DFT results

Within r2SCAN meta-GGA, Sr2CoN2 [I4/mmm] is found to have an E_f of -0.69 eV atom⁻¹.
a Zr5CSb3(0001) slab [P6_3/mcm, hexagonal] was studied in DFT (PBEsol), where its surface formation energy equals 1.50 J/m^2.
Rb2Ni9In7 [P-3m1] was studied in r2SCAN+rVV10 (remark: the magnetic order is undecided), where its largest atomic magnetic moment equals 0.41 μ_B, its saturation magnetic polarisation Js equals 0.09 T, its absolute spin polarisation at the Fermi level equals 20 % and its lowest energy among non-FM spin configurations, referenced to FM equals 0.0 meV per magnetic atom.
AgBeAlTe3 [P2_1, monoclinic] was studied in r2SCAN+rVV10, without spin-orbit coupling, over all directions, where its electron effective mass m* equals 0.52 mₑ.